Calculated properties

amorphous InGaZnO$_{4}$ with a low mass density of 5.24 g cm⁻³, Zn atom (bonded to 4 O; 2.83 Å from the defect) at interstitial H (charge -1; as H on metal; nearest metals In at 1.8 Å, In at 1.9 Å, Zn at 2.8 Å, Zn at 3.0 Å and Zn at 3.3 Å) | LAK on r2SCAN geometries (remark: such values missed their lab check; a learned potential made the glass; usually not the lowest form at this charge; includes a lasting rearrangement of the glass; the sign means little, as η is near 1) | quadrupole coupling C_Q of ⁶⁷Zn -22.7 MHz
cubic AlRu (Pm$\bar{3}$m), uniaxial tension along [111] superimposed on a constant hydrostatic pressure of 8 GPa, other stress components relaxed, stress and strain relative to the hydrostatic state | r2SCAN (remark: run without spin, though a magnetic state lies lower at the highest stress) | distance between the Ru-Al neighbours that the load stretches most (at 0% tensile strain) 2.553 Å | distance between the Ru-Al neighbours that the load stretches most (at 1% tensile strain) 2.578 Å | distance between the Ru-Al neighbours that the load stretches most (at 2.5% tensile strain) 2.617 Å | distance between the Ru-Al neighbours that the load stretches most (at 5% tensile strain) 2.680 Å | distance between the Ru-Al neighbours that the load stretches most (at 7.5% tensile strain) 2.744 Å | distance between the Ru-Al neighbours that the load stretches most (at 10% tensile strain) 2.808 Å
metal-to-metal interface of bcc Mo(110) with an interfacial S dose of 12.5 × 10¹⁴ at/cm², written bottom/top, parallel close-packed rows | PBEsol (remark: the same calculation in r2SCAN missed its lab check; an idealized interface) | work of separation (at the weakest cut) 0.98 J/m²
pristine Ag(111), ordered monolayer of the thiol C10H5F17S (R-SH → RS* + ½ H2, R = 1H,1H,2H,2H-perfluorodecyl) | rev-vdW-DF2 (remark: not checked against measurements; without the metal adatoms that real thiolates bind; a small difference, which magnifies errors) | reaction energy per added molecule (on going from 2.32 to 2.78 per nm², negative if favourable) -1.2 eV | reaction energy per added molecule (on going from 2.78 to 3.47 per nm², negative if favourable) -1.4 eV